amorphous Al2O3 with a surface OH density of 7.2 nm⁻², surface Al atom (bonded to 5 O, and to N of the adsorbate; 1.9 Å below the adsorbate-free surface's top heavy atom) beside intact adsorbed 1,2,4-triazole, θ = 0.90 nm⁻²
functional: r2SCAN on r2SCAN+rVV10 geometries
remark: one small patch, and a learned potential made the glass; the surface is metastable, as it has a lower form
Bader charge of Al (ground state): 2.52 e
Bader charge of Al (with the core hole, counting its charge): 2.96 e